Calculated properties

Q: What does WC give for the (100) surface plane of tetragonal CaRuCoSi2 (space group I-4m2) (12.0 Å thick film)?
A: The density of states within about 0.2 eV of the Fermi level is 0.618 states/eV per atom.

Q: What does HISS give for the (110) surface plane of tetragonal Ag4Al (space group I4/m) (9.0 Å thick film) (remark: doubtful)?
A: The density of states within about 0.2 eV of the Fermi level is 0.263 states/eV per atom.